DFT results

Rb4I3F [Pm-3m, No. 221] | PBEsol (remark: doubtful: the cell and its end members may not have kept one structure) | alloy formation enthalpy from the Fm-3m parent compounds RbI and RbF 140.6 meV per atom